DFT results

When disorder due to antisite defects in trititanium aluminide (No. 194) (S_LRO = 0.75, versus 1 for the ordered crystal and 0 for random site occupancy, static ions, orientational average) is calculated with PBEsol + Kubo-Greenwood (remark: not checked against measurements; unreliable and perhaps mostly an artifact, as the method gives even the perfect crystal a sizable resistivity; the host has few or slow carriers, so it may be off severalfold), the residual electrical resistivity is 187 uOhm cm. When an O atom (in C5H9O2; bonded to C, and to Hf of the surface; one of 2 alike) of reacted tBuCOOH (split into C5H9O2 (on Hf) and H (on O)) on amorphous HfO2 with 6.7 OH per nm² (coverage 0.84 per nm²) is calculated with PBEsol ΔSCF on r2SCAN+rVV10 geometries (remark: not checked against measurements; one small patch, and a learned potential made the glass; other products may be lower), the core-level O 1s binding-energy shift (relative to O bonded to C in gaseous tBuCOOH) is -1.67 eV.